First-principles data

Formula, Symmetry, Functional, Density of states within about 0.4 eV of the Fermi level [states/eV per atom]
YAg9Bi2, C2/m, DFT (LDA), 0.440